Simulation summary

With r2SCAN+rVV10, we obtain for the etch step (*Si)2(*SiCl)Si• + IF5(g) → (*Si)2(*SiCl)SiF + IF4(g) (the dangling bond taking F from IF5) on Si(100)-(2×1) passivated with one Cl per dimer atom (two per dimer) (1.18 nm^2 surface supercell) a length of the new Si-F bond in the product of 1.60 Å.
Calculations on the etch step (*O)3SiF + HF(g) → (*O)2SiF2 + *OH (HF breaking the Si-O back bond) on amorphous SiO<sub>2</sub> slab with an areal density of 4.1 OH per nm² (starting geometry around one Si atom: Si-F bond of 1.59 Å, Si-O bonds of 1.60, 1.63 and 1.63 Å, in a cell of 1.45 nm²) with r2SCAN+rVV10 (remark: one patch of a glass that a learned potential made; one site of one small amorphous model; the reference surface relaxed to a lower form; the surface is metastable, as it has a lower form) yield a length of the new Si-F bond in the product of 1.58 Å and a length of the new O-H bond in the product of 0.96 Å.